Computed values

Task: estimate the r2SCAN-L result for the (0001) surface plane of TaRh3 in R-3m, No. 166 (17.7 Å thick film).
Answer: work function Φ 4.86 eV

Task: estimate the HSE06 hybrid DFT result for the (010) surface plane of TiTaMo4 in Cmmm, No. 65 (4.8 Å thick film).
Answer: work function Φ 3.49 eV

Task: estimate the DFT (PBEsol) result for the (100) surface of Pd5Cu2Sb in I4/mmm (6.1 Å film).
Answer: work function Φ 4.84 eV

Task: estimate the DFT (PBEsol) result for the (11-20) surface of Hf4SbAsP2 in P-6m2 (5.6 Å film).
Answer: work function Φ 4.12 eV

Task: estimate the HSE06 hybrid DFT result for the (110) surface of Au5Zn4Ge in P4/mmm (6.8 Å film).
Answer: work function Φ 4.69 eV

Task: estimate the DFT (PBEsol) result for the (001) surface plane of Ca4Mg in P-421c, No. 114 (11.5 Å thick film) (remark: doubtful: the k-mesh, or the interpolation on it, may be too coarse).
Answer: work function Φ 2.82 eV

Q: What does DFT (PBEsol) give for the (010) surface plane of V3Cr in Immm, No. 71 (8.3 Å thick film)?
A: The work function Φ is 4.83 eV.

Task: estimate the r2SCAN meta-GGA result for the (010) surface of Pt6Ge3Si in Amm2 (5.2 Å film).
Answer: work function Φ 5.14 eV

Task: estimate the r2SCAN+SOC result for the (10-10) surface plane of AuCu5 in P-62m, No. 189 (15.6 Å thick film).
Answer: work function Φ 4.42 eV

Task: estimate the DFT (PBEsol) result for the (010) surface of RuIrCo3 in Imm2 (7.1 Å film).
Answer: work function Φ 5.07 eV

Q: What does DFT (PBEsol) give for the (111) surface of L12 MnPd3 in Pm-3m (4.4 Å film)?
A: The work function Φ is 5.05 eV.

Task: estimate the DFT (PBEsol) result for the (11-20) surface plane of BaAgZn2 in R-3m, No. 166 (9.0 Å thick film).
Answer: work function Φ 3.06 eV

Q: What does optB88-vdW give for a film, in (110) orientation, of CaMgYZn (thickness ≈ 10 Å, Sc substituted for the outermost Ca)?
A: The work function Φ is 2.76 eV.

Task: estimate the r2SCAN meta-GGA result for the (110) surface plane of MnFeAl2 in Cmcm, No. 63 (12.2 Å thick film) (remark: doubtful).
Answer: work function Φ 4.64 eV

Q: What does r2SCAN+SOC give for the (11-20) surface of Pt2CuIn4 in R-3m (10.7 Å film)?
A: The work function Φ is 4.36 eV.

Q: What does mBEEF give for the (010) surface plane of SrPt2As2 in P21/c, No. 14 (8.9 Å thick film)?
A: The work function Φ is 4.06 eV.

Task: estimate the r2SCAN meta-GGA result for the (11-20) surface plane of PtPd2Ge4 in R-3m, No. 166 (3.9 Å thick film).
Answer: work function Φ 4.85 eV

Q: What does r2SCAN meta-GGA give for the (101) surface plane of PdSn4 in P4/nbm, No. 125 (8.5 Å thick film)?
A: The work function Φ is 4.25 eV.

Task: estimate the vdW-DF-cx result for the (110) surface plane of TiNb2C2 in C2/c, No. 15 (17.8 Å thick film).
Answer: work function Φ 3.43 eV

Q: What does DFT (PBEsol) give for the (10-10) surface of Mg3Y3AgZn2 in P-62m (6.5 Å film)?
A: The work function Φ is 3.09 eV.

Q: What does HSEsol give for the (110) surface plane of YSc2Pd3 in P4/mmm, No. 123 (4.7 Å thick film)?
A: The work function Φ is 3.22 eV.

Task: estimate the HSE06 hybrid DFT result for the (100) surface of Ca2Au2Al in C2/c (9.8 Å film) (remark: doubtful).
Answer: work function Φ 2.80 eV

Q: What does HSE12s give for a film, in (0001) orientation, of Pt2Cu (thickness ≈ 13 Å, Ni substituted for the outermost Pt) (remark: doubtful)?
A: The work function Φ is 4.13 eV.

Task: estimate the DFT (PBEsol) result for the (100) surface of Cs2TcBr4I2 in I4/mmm (15.5 Å film).
Answer: work function Φ 5.35 eV